DFT results

formula & space group & system & theory & remark & result \\
\hline
low-density non-crystalline InGaZnO$_4$ (mass density 5.24 g/cm³) & - & In atom (bonded to 5 O; 3.84 Å from the defect) at an O vacancy holding one H (charge -1; as H on metal; the missing O was bonded to 1 In, 1 Ga and 1 Zn; nearest metals Zn at 1.5 Å, Ga at 1.9 Å, In at 2.2 Å, Zn at 2.7 Å and In at 3.1 Å) & DFT (r2SCAN) & not checked against measurements; a learned potential made the glass; metals trap two of the electrons, and in HSE06 such forms are almost never as stable as charge +1; without the cell's charged background, about 0.2 eV higher per unit of positive charge; with the core hole its sign may differ & initial-state In 1s core-level binding energy shift relative to the In average in the defect-free film 0.13 eV; initial-state In 1s core-level binding energy shift relative to the same atom in the defect-free structure -0.14 eV \\
clean m-HfO$_2$($\bar{1}$11) & - & ligand transfer O* + SOCl2 → O-SOCl* + Cl*, which hands Cl to a top Hf atom (originally bonded to 6 O), 1.31 nm² cell & RPBE//r²SCAN+rVV10 & not checked against measurements; the ligand ends on another atom & energy change from the separated reactants to the product -1.16 eV \\
hydrogen-passivated Si$_{0.5}$Ge$_{0.5}$(100)-2×1 surface with a single H bonded to every dimer atom & - & etch step (*Si)2SiH2 + H(g) → (*Si)SiH3 + *Si• (H• breaking the Si-Si back bond; once the site has reacted with 1 H2), at a site with one Si that starts bonded to H at 1.49, H at 1.49, Si at 2.35 and Si at 2.35 Å, whose 2.35 Å bond breaks, 1.22 nm² cell & HSE06-D3(BJ)//r²SCAN+rVV10 with a ωB97M-V cluster correction & not checked against measurements; one random arrangement of the alloy & E$_{rxn}$ (product minus isolated reactants) -1.08 eV \\
Si(111), with one H on each top Si atom & - & etch step (*Si)3SiH + I(g) → (*Si)3Si• + HI(g) (I• taking H), 1.15 nm² cell & HSE06-D3(BJ)//r²SCAN+rVV10 & its k-points omit Γ, so the gap may be too wide & calculated electronic band gap of the thin slab prior to the step, with surface states included 1.85 eV; slab HOMO energy vs. vacuum before the reaction step -5.27 eV; lowest unoccupied level of the slab relative to the vacuum level before reaction -3.42 eV; calculated electronic band gap of the thin slab model at the end of the step, including surface states, with any evolved gas removed 1.52 eV; highest occupied orbital energy ε$_{HOMO}$ of the slab relative to E$_{vac}$ (post-step, any volatile product removed) -5.30 eV; lowest unoccupied eigenvalue of the reacted slab, referenced to the vacuum level, with no gas-phase products present -3.78 eV \\
B impurity at the Σ7 (21$\bar{3}$0)[0001] symmetric tilt grain boundary in hexagonal close-packed Ru & - & one solute atom per 0.61 nm² & DFT (r2SCAN) & only its sign was checked against measurements; the host has moments that may be an artifact & Rice-Wang ΔW$_{sep}$ per solute, most favorable free-surface site on either side of the fracture (< 0 embrittling) 0.13 eV; ΔW$_{sep}$ (solute at its lowest-energy fracture-surface site) 0.03 J m⁻² \\
near-interfacial V_O defect containing 2 added H atoms, a-Al$_2$O$_3$ on a-SiO$_2$ & - & 1.2 Å into the amorphous Al2O3 from interface 1 & hybrid DFT (HSE06) & one site in one model; a nearby site is lower; a lower state of another sort isn't counted; includes a wider rearrangement of the stack; a lower structure may be missing; not checked against measurements & binding energy of 2 H relative to free atoms (positive = bound), in charge state +2 before and after 4.88 eV; binding energy against dissociation into 2 free H atoms (positive = bound), at E$_F$ = E$_V$ + E$_g$/2 of amorphous Al$_2$O$_3$ 4.88 eV \\
diffusion of an interstitial Rh atom along the Σ5[001](310) symmetric tilt GB in RhAl (CsCl structure) & - & - & DFT (PBEsol) & not checked against measurements & migration energy barrier in the [001] direction 1.96 eV \\
substitutional Ti at a lattice site 4.5 Å below the stepped Rh(211) surface & - & - & RPBE on rescaled rev-vdW-DF2 geometries & the same calculation in rev-vdW-DF2 missed its lab check on pure metals & formation energy of substitutional Ti on the Rh site (referenced to the elemental solids) -2.18 eV \\
Na on Ta's site in amorphous Ru50Ta50 & - & mean over sites & DFT (r2SCAN) & this method missed its lab check; a learned potential made the glass; some hops differ from the host atom's; only 1 site gave a value; sites were chosen for an easy hop of the host's atom & relative activation energy for vacancy hopping vs Ta (barrier difference less binding) -1.16 eV \\
W(110)-supported Re4 cluster & - & lowest form found, unreacted with the surface & RPBE & the same calculation in r2SCAN+rVV10 missed its lab check & binding energy per atom relative to isolated adatoms (positive = bound) 0.08 eV; reaction energy for cluster(N) → cluster(N−1) + isolated adatom, all adsorbed 0.25 eV; formation energy per atom relative to the bulk metal 0.72 eV; average binding energy per atom of the supported cluster, free-atom reference (positive = bound) 6.33 eV; energy required to break up into separate 2- and 2-atom clusters on the surface 0.68 eV \\
alpha-quartz SiO2 & P3221 & Fe on Si's site, charge -1, spin 5/2, about C2 symmetry, nucleus: O with 2 Si at 1.60 to 1.62 Å, 4.34 Å from the atom with the most spin, mean of 2 alike & r²SCAN on HSE06 geometries & in a test radical the isotropic part was over 25% off the all-electron value & a$_{iso}$(¹⁷O) -1.13 MHz; A$_{dip}$(¹⁷O) (A∥ = A$_{iso}$ + 2A_dip) -0.21 MHz \\
process 2 SnCl$_2$(cr) → Sn$_2$Cl$_4$(g) & - & chain structure, space group Pnma, 4 formula units per primitive cell & rev-vdW-DF2 & this method missed its lab check on differences between like compounds; probably too high, as the crystal has no thermal expansion or disorder; the crystal's vibrations may need more k-points & entropy change on sublimation at 298 K and 1 bar 198 J/(mol K) \\